When Al₇InN₈ (Cm) (+1.6% axial strain along [100] at fixed cross-section) is calculated with PBEsol, the mean distance to the nearest neighbour is 1.911 Å, the shortest distance from In to its first shell of neighbours is 2.075 Å and the longest distance from In to its first shell of neighbours is 2.151 Å.
We ran PBE on TiWO5 (Pmn21) (on the lattice of HfWO5) and found that its mean distance to the nearest neighbour is 1.830 Å and its mean distance from the Ti site to its 5 nearest neighbours is 2.036 Å.
We ran PBE on a freestanding sheet of PbS (lead sulfide) and found that its mean distance to the nearest neighbour is 2.693 Å, its height between the outermost atoms is 1.442 Å, its lattice constant a is 3.939 Å and its mean distance from the Pb site to its 3 nearest neighbours is 2.693 Å.
We ran LDA on a freestanding sheet of SnZrTe₄ (uniaxially strained by +2.4% along a shortest lattice vector, transverse dimensions unchanged) and found that its mean distance to the nearest neighbour is 2.882 Å, its height between the outermost atoms is 3.510 Å, its shortest distance from Zr to its first shell of neighbours is 2.869 Å and its longest distance from Zr to its first shell of neighbours is 2.874 Å.
When a freestanding sheet of HfS₂ (hafnium disulfide) (ε_biax = -1.5% in plane) is calculated with r2SCAN, the mean distance to the nearest neighbour is 2.535 Å, the height between the outermost atoms is 2.918 Å, the shortest distance from Hf to its first shell of neighbours is 2.535 Å and the longest distance from Hf to its first shell of neighbours is 2.535 Å.
When HfTiZr2O8 (P-1) (+3% biaxial strain in the (001) plane, other dimensions held) is calculated with r2SCAN, the mean distance to the nearest neighbour is 2.052 Å, the shortest distance from O to its first shell of neighbours is 1.985 Å and the longest distance from O to its first shell of neighbours is 2.169 Å.
When Al₂Nb₈C₃N₃ (P3̄m1) (+2.25% axial strain along [0001] at fixed cross-section) is calculated with PBE, the mean distance to the nearest neighbour is 2.284 Å, the shortest distance from Nb to its first shell of neighbours is 2.152 Å and the longest distance from Nb to its first shell of neighbours is 2.283 Å.
When a freestanding sheet of GaAuSSe (cell parameters taken from InGaSSe) is calculated with PBEsol, the mean distance to the nearest neighbour is 2.437 Å, the height between the outermost atoms is 4.648 Å and the mean distance from the Au site to its 4 nearest neighbours is 2.470 Å.
We ran PBEsol on LiNbO₃ (lithium niobate) (P2₁/c) (+3% axial strain along [010] at fixed cross-section) and found that its mean distance to the nearest neighbour is 1.913 Å, its shortest distance from Li to its first shell of neighbours is 1.931 Å and its longest distance from Li to its first shell of neighbours is 2.288 Å.
We ran PBE+D3(BJ) on Se₂S (C2) (-3% equibiaxial strain in (001), other strain components zero) and found that its mean distance to the nearest neighbour is 2.276 Å, its shortest distance from Se to its first shell of neighbours is 2.276 Å and its longest distance from Se to its first shell of neighbours is 2.444 Å.
When a sheet of CuF2 (-1.2% biaxial strain in its plane) is calculated with r2SCAN, the mean distance to the nearest neighbour is 1.912 Å, the height between the outermost atoms is 1.917 Å, the shortest distance from F to its first shell of neighbours is 1.912 Å and the longest distance from F to its first shell of neighbours is 1.914 Å.
When half-Heusler BiNiLu (-1.5% equibiaxial strain in (001), other strain components zero) is calculated with PBEsol, the mean distance to the nearest neighbour is 2.703 Å, the shortest distance from Lu to its first shell of neighbours is 2.703 Å and the longest distance from Lu to its first shell of neighbours is 2.703 Å.
We ran PBE on rock-salt magnesium sulfide (+3% equibiaxial strain in (001), other strain components zero) and found that its mean distance to the nearest neighbour is 2.612 Å, its shortest distance from S to its first shell of neighbours is 2.612 Å and its longest distance from S to its first shell of neighbours is 2.690 Å.
When Pt₂SnSe₆ (P3̄m1) (+3% equibiaxial strain in (0001), other strain components zero) is calculated with r2SCAN+D3(BJ), the mean distance to the nearest neighbour is 2.610 Å, the shortest distance from Se to its first shell of neighbours is 2.547 Å and the longest distance from Se to its first shell of neighbours is 2.731 Å.
We ran PBE on Al₄Fe₂Be₅ (C2/m) (-3.6% equibiaxial strain in (001), other strain components zero) and found that its mean distance to the nearest neighbour is 2.240 Å, its shortest distance from Al to its first shell of neighbours is 2.402 Å and its longest distance from Al to its first shell of neighbours is 2.919 Å.
When NbTiN₂ (C2/m) (+1.5% axial strain along [010] at fixed cross-section) is calculated with PBEsol, the mean distance to the nearest neighbour is 2.120 Å, the shortest distance from N to its first shell of neighbours is 2.074 Å and the longest distance from N to its first shell of neighbours is 2.206 Å.
We ran PBE on L12 Pt₃Sc (Pm3̄m) (cell parameters taken from TiPt₃) and found that its mean distance to the nearest neighbour is 2.791 Å and its mean distance from the Sc site to its 12 nearest neighbours is 2.791 Å.
When Zr2Rh4AlAs (R-3m) (on the lattice of Zr2Rh4AlSb) is calculated with r2SCAN, the mean distance to the nearest neighbour is 2.662 Å and the mean distance from the As site to its 14 nearest neighbours is 3.029 Å.
We ran PBE on NiCoTe₂ (P3̄m1) (+2% axial strain along [0001] at fixed cross-section) and found that its mean distance to the nearest neighbour is 2.646 Å, its shortest distance from Co to its first shell of neighbours is 2.630 Å and its longest distance from Co to its first shell of neighbours is 2.697 Å.
We ran PBE on cubic rubidium hexafluorosilicate (+1% axial strain along [001] at fixed cross-section) and found that its mean distance to the nearest neighbour is 2.024 Å, its shortest distance from Rb to its first shell of neighbours is 3.089 Å and its longest distance from Rb to its first shell of neighbours is 3.101 Å.
When a freestanding sheet of Bi₄Te₃Se₃ (ε_biax = +0.75% in plane) is calculated with PBE, the mean distance to the nearest neighbour is 2.985 Å, the height between the outermost atoms is 7.384 Å, the shortest distance from Se to its first shell of neighbours is 2.879 Å and the longest distance from Se to its first shell of neighbours is 3.163 Å.
When a freestanding sheet of TaTeSe is calculated with LDA, the mean distance to the nearest neighbour is 2.627 Å, the height between the outermost atoms is 3.456 Å, the lattice constant a is 3.501 Å and the mean distance from the Ta site to its 6 nearest neighbours is 2.662 Å.
We ran PBE+D3(BJ) on MoVS2Se2 (P-6m2) (on the lattice of MoReS2Se2) and found that its mean distance to the nearest neighbour is 2.449 Å and its mean distance from the V site to its 6 nearest neighbours is 2.377 Å.
We ran PBEsol on B1 niobium carbide (+2.4% equibiaxial strain in (001), other strain components zero) and found that its mean distance to the nearest neighbour is 2.224 Å, its shortest distance from Nb to its first shell of neighbours is 2.224 Å and its longest distance from Nb to its first shell of neighbours is 2.277 Å.
We ran PBE on C14 Laves phase Fe₂Nb (P6₃/mmc) (+0.75% shear deformation between [0001] and [11̄00]) and found that its mean distance to the nearest neighbour is 2.525 Å, its shortest distance from Fe to its first shell of neighbours is 2.379 Å and its longest distance from Fe to its first shell of neighbours is 2.421 Å.
We ran PBE on Sr2TiRuO6 (I4/m) (-3% biaxial strain in the (110) plane, other dimensions held) and found that its mean distance to the nearest neighbour is 2.062 Å, its shortest distance from O to its first shell of neighbours is 1.898 Å and its longest distance from O to its first shell of neighbours is 1.978 Å.
We ran PBE on WIrO₅ (Amm2) (+1.6% equibiaxial strain in (001), other strain components zero) and found that its mean distance to the nearest neighbour is 1.927 Å, its shortest distance from W to its first shell of neighbours is 1.806 Å and its longest distance from W to its first shell of neighbours is 2.046 Å.
When KAuO2 (Cmcm) (+2% uniaxial strain along [001], other dimensions held) is calculated with PBE, the mean distance to the nearest neighbour is 2.210 Å, the shortest distance from K to its first shell of neighbours is 2.738 Å and the longest distance from K to its first shell of neighbours is 2.944 Å.
We ran PBEsol on a freestanding sheet of GeSe (germanium selenide) (ε_biax = -1.5% in plane) and found that its mean distance to the nearest neighbour is 2.512 Å, its height between the outermost atoms is 2.684 Å, its shortest distance from Ge to its first shell of neighbours is 2.512 Å and its longest distance from Ge to its first shell of neighbours is 2.664 Å.
When AgLiSe (F4̄3m) (cell parameters taken from LiAgS) is calculated with PBEsol, the mean distance to the nearest neighbour is 2.554 Å and the mean distance from the Se site to its 8 nearest neighbours is 2.554 Å.
We ran r2SCAN on CuCaP (P6₃/mmc) (+1% equibiaxial strain in (0001), other strain components zero) and found that its mean distance to the nearest neighbour is 2.581 Å, its shortest distance from Ca to its first shell of neighbours is 3.063 Å and its longest distance from Ca to its first shell of neighbours is 3.063 Å.
When In₃Mg₅ (P3m1) (cell parameters taken from Cd₅In₃) is calculated with PBEsol, the mean distance to the nearest neighbour is 3.146 Å and the mean distance from the Mg site to its 12 nearest neighbours is 3.165 Å.